DFT results

* borophosphosilicate glass with three B and two P to 14 Si (modelled as Si28B6P4O75), reaction B-O + NH3 → B-NH2 + H-O of one molecule with one B-O bond, at one 1.37 Å bond picked for a low transition state, with the attacked B bonded to 3 O, and the leaving O to 1 B and 1 Si at an angle of 144° to the bond: r²SCAN+rVV10 (remark: the glass is a bond-switching model) zero-point vibrational energy correction for the pre-reactive complex with respect to the separated molecule and glass 0.18 eV, zero-point contribution to the energy of reaction (referenced to the isolated molecule and pristine glass) 0.13 eV
* organosilicate glass (SiCOH) with two methyl groups to three Si (modelled as Si27C18O45H54), reaction Si-CH3 + H2S → Si-SH + CH4 of one molecule with one Si-CH3 bond, at one 1.84 Å bond picked for a low product, with the attacked Si bonded to 3 O and 1 C, and the leaving C to 3 H and 1 Si at angles of 110°, 111° and 111° to the bond: r²SCAN+rVV10 (remark: the glass is a bond-switching model) zero-point vibrational energy correction for the pre-reactive complex with respect to the separated molecule and glass 0.04 eV, change in zero-point energy from the isolated gas molecule and empty glass to the transition state 0.02 eV, ZPE of products minus ZPE of reactants (free gas and empty glass as reactants, by-product removed to the gas phase) 0.08 eV
* hydrogenated amorphous silicon carbonitride (a-SiCN:H, 39 at.% H, Si$_{36}$N$_{22}$C$_{28}$H$_{54}$ cell), reaction Si-CH3 + HBr → Si-Br + CH4 of one molecule with one Si-CH3 bond, for one representative 1.86 Å Si–C bond, attacked Si coordinated by 2 N and 2 C, leaving C by 3 H and 1 Si, at 110°, 110° and 113° to the breaking bond: r²SCAN+rVV10 (remark: the glass is a bond-switching model) zero-point vibrational energy correction for the pre-reactive complex with respect to the separated molecule and glass 0.05 eV, ZPE of products minus ZPE of reactants (free gas and empty glass as reactants, by-product removed to the gas phase) 0.09 eV
* compacted SiO$_2$ glass, reaction Si-O + H2O → Si-OH + H-O of one molecule with one Si-O bond, site selected as typical, Si–O distance 1.63 Å, first shell of 4 O for the attacked Si and 2 Si for the leaving O, Si–O–Si = 131°: r²SCAN+rVV10 (remark: the glass is a bond-switching model; other bonds change too) zero-point vibrational energy correction for the pre-reactive complex with respect to the separated molecule and glass 0.15 eV
* non-crystalline SiC hydrogenated to 42 at.% H (cell formula Si$_{40}$C$_{44}$H$_{60}$), reaction Si-Si + HCl → Si-Cl + H-Si of one molecule with one Si-Si bond, one representative bond, r = 2.39 Å, attacked atom Si (neighbors H ×1, C ×2, Si ×1), leaving atom Si (neighbors C ×2, Si ×2, angles to the bond 95°/115°/130°): r²SCAN+rVV10 (remark: the glass is a bond-switching model) zero-point vibrational energy correction for the pre-reactive complex with respect to the separated molecule and glass 0.06 eV, zero-point contribution to the energy of reaction (referenced to the isolated molecule and pristine glass) 0.10 eV